formula, space group, system, method, remark, result, observed
BSeF, R3m, -, r2SCAN+D3(BJ), doubtful: two programs disagree under rev-vdW-DF2, length of lattice vector c 15.29 Å, -
NiTe (nickel telluride), R3̄m, under uniaxial strain of +2% in the [11̄00] direction, r2SCAN+D3(BJ), doubtful, length of lattice vector c 19.75 Å, -
Zn₃WN₄ (zinc tungsten nitride), I4̄2m, "biaxial ε∥ = -2%, (100) plane", r2SCAN, -, length of lattice vector c 8.946 Å; density 7.551 g/cm^3; average nearest-neighbor distance ⟨dNN⟩ 1.929 Å; minimum first-shell distance around N 1.874 Å; longest N–neighbour distance in the first coordination sphere 2.038 Å; relative change in the (100) interplanar spacing 2.328 %, -
AgAuBiCl₆Tl, R3, -, PBEsol, doubtful, length of lattice vector c 18.85 Å, -
Se, P4₂/mnm, -, r2SCAN+D3(BJ), doubtful, length of lattice vector c 3.222 Å, -
Li₃PTe₄, I4̄2m, -, r2SCAN, doubtful: two programs disagree under PBEsol, length of lattice vector c 11.20 Å, -
IKO₆Sr₂, R3̄, "biaxial ε∥ = +0.75%, (112̄0) plane", r2SCAN, -, length of lattice vector c 14.25 Å; density 4.666 g/cm^3; average nearest-neighbor distance ⟨dNN⟩ 2.074 Å; minimum first-shell distance around K 2.557 Å; longest K–neighbour distance in the first coordination sphere 2.603 Å; relative change in the (112̄0) interplanar spacing -0.643 %, -
GaAl₂As₃ (gallium aluminum arsenide), P3m1, "biaxial ε∥ = -1%, (101̄0) plane", r2SCAN, -, length of lattice vector c 9.725 Å; density 4.283 g/cm^3; average nearest-neighbor distance ⟨dNN⟩ 2.440 Å; minimum first-shell distance around As 2.438 Å; longest As–neighbour distance in the first coordination sphere 2.457 Å; relative change in the (101̄0) interplanar spacing 0.619 %, -
Al2CO, R-3m, +2% biaxial strain in the (11-20) plane, HSE06, -, length of lattice vector c 29.80 Å; density 3.351 g/cm^3; average nearest-neighbor distance ⟨dNN⟩ 1.968 Å; minimum first-shell distance around C 1.938 Å; longest C–neighbour distance in the first coordination sphere 2.265 Å; relative change in the (112̄0) interplanar spacing -0.999 %, "unstrained Al2CO (wurtzite type, P63mc): density 3.09 g/cm³ (X-ray density, x-ray diffraction)"
Be₂SSe, P4̄m2, "biaxial ε∥ = +2%, (100) plane", r2SCAN, -, length of lattice vector c 5.118 Å; density 3.284 g/cm^3; average nearest-neighbor distance ⟨dNN⟩ 2.171 Å; minimum first-shell distance around Se 2.224 Å; longest Se–neighbour distance in the first coordination sphere 2.249 Å; relative change in the (100) interplanar spacing -0.841 %, -
BaN₂S₂Sr₄, C2/m, -, r2SCAN, doubtful: two programs disagree under PBEsol, length of lattice vector c 8.202 Å; mean bond length at the Ba site for 3-fold coordination 3.000 Å, -
NiAs-type ScTe, -, under uniaxial strain of +2% in the [11̄00] direction, r2SCAN, -, length of lattice vector c 6.846 Å; density 5.537 g/cm^3; average nearest-neighbor distance ⟨dNN⟩ 2.954 Å; minimum first-shell distance around Sc 2.954 Å; longest Sc–neighbour distance in the first coordination sphere 2.966 Å; mean ε_trans -0.547 %, "unstrained ScTe (NiAs type, P63/mmc): a = 4.12, c = 6.748 Å; unstrained ScTe (hexagonal, P63/mmc): density 5.65 g/cm³ (298 K)"
B2PAs, I-42d, -0.8% biaxial strain in the (100) plane, PBEsol, -, length of lattice vector c 9.210 Å; density 4.271 g/cm^3; average nearest-neighbor distance ⟨dNN⟩ 1.979 Å; minimum first-shell distance around As 2.058 Å; longest As–neighbour distance in the first coordination sphere 2.059 Å; relative change in the (100) interplanar spacing 0.398 %, -
BeCu₂Cl₄ (beryllium copper chloride), I4̄2m, under 8 GPa pressure, HSE06, doubtful: two programs disagree under PBEsol, length of lattice vector c 9.820 Å, -
CuGeInS₄, I4̄, "biaxial ε∥ = +1%, (100) plane", r2SCAN, -, length of lattice vector c 10.19 Å; density 3.979 g/cm^3; average nearest-neighbor distance ⟨dNN⟩ 2.282 Å; minimum first-shell distance around S 2.236 Å; longest S–neighbour distance in the first coordination sphere 2.492 Å; relative change in the (100) interplanar spacing -1.040 %, unstrained CuGeInS4 (tetragonal): density 4.02 g/cm³ (directly measured density)
GeSi₃TaW, P4mm, "biaxial ε∥ = +1.6%, (100) plane", r2SCAN, -, length of lattice vector c 8.195 Å; density 9.862 g/cm^3; average nearest-neighbor distance ⟨dNN⟩ 2.662 Å; minimum first-shell distance around Ta 2.675 Å; longest Ta–neighbour distance in the first coordination sphere 2.786 Å; relative change in the (100) interplanar spacing -1.125 %, -
IrRuNi₂Si₂ (iridium ruthenium nickel silicide), P4mm, -, r2SCAN, "doubtful: the cells may be in different spin or electronic states, so their differences needn't come from the stated change", length of lattice vector c 6.010 Å; density 10.56 g/cm^3; average nearest-neighbor distance ⟨dNN⟩ 2.335 Å, -
Sr-Pt-Pd compound Sr₂PtPd₃, R3̄m, "biaxial ε∥ = +1.6%, (101̄0) plane", r2SCAN, -, length of lattice vector c 13.77 Å; density 9.331 g/cm^3; average nearest-neighbor distance ⟨dNN⟩ 2.911 Å; minimum first-shell distance around Sr 3.198 Å; longest Sr–neighbour distance in the first coordination sphere 3.451 Å; relative change in the (101̄0) interplanar spacing -1.459 %, -
Fe-Cu-Ga compound FeCu₂Ga₄, I4/mmm, "biaxial ε∥ = -1%, (100) plane", r2SCAN, -, length of lattice vector c 11.84 Å; density 8.018 g/cm^3; average nearest-neighbor distance ⟨dNN⟩ 2.430 Å; minimum first-shell distance around Ga 2.397 Å; longest Ga–neighbour distance in the first coordination sphere 2.843 Å; relative change in the (100) interplanar spacing 0.663 %, -
O, P42/mnm, at 4.5 GPa, HSE06+D3, -, length of lattice vector c 3.179 Å; density 1.994 g/cm^3, O (solid) at ambient pressure: density 1.568 g/cm³ (0 K)
As₂BrIZn₄, I4̄, "biaxial ε∥ = +0.8%, (100) plane", r2SCAN, -, length of lattice vector c 11.99 Å; density 4.879 g/cm^3; average nearest-neighbor distance ⟨dNN⟩ 2.481 Å; minimum first-shell distance around I 2.848 Å; longest I–neighbour distance in the first coordination sphere 2.853 Å; relative change in the (100) interplanar spacing -0.996 %, -
CNH₆F, R3m, "biaxial ε∥ = +1%, (0001) plane", HSE06+D3, doubtful: two programs disagree under rVV10, length of lattice vector c 13.18 Å, -
BiLu₂O₆Sb, R3, -, r2SCAN, doubtful: two programs disagree under PBEsol, length of lattice vector c 15.57 Å; mean bond length at the Sb site for 6-fold coordination 2.578 Å, -
CaPbTi₂O₆ (calcium lead titanium oxide), Pmm2, -, r2SCAN, doubtful: two programs disagree under PBEsol, length of lattice vector c 4.580 Å, -